Simulation summary

At the GGA-PBEsol level, TiRuRhAl (space group F-43m) shows a bulk modulus K of 228 GPa.